compound	space group	theory	largest lasting moment of a d shell in the paramagnet [μB]	largest instantaneous moment of a d shell [μB]	mass enhancement of the quasiparticles
Ti1 Zn1 Zr4	#65	PBEsol+DMFT	0.458	1.726	1.114
O4 Ti1 W1	#18	PBEsol+DMFT	0.100	1.205	1.075